Computed values

At the r2SCAN meta-GGA level, a neutral Pd interstitial in YPt2Pd (P4/mmm) (32-atom cell, from the pure elements) shows an E_f of 1.96 eV.
At the r2SCAN meta-GGA level, a Zn2NbMg(110) slab (P4/mmm) (slab thickness = 8.3 Å) shows a calculated VBM–CBM gap of 0.00 eV.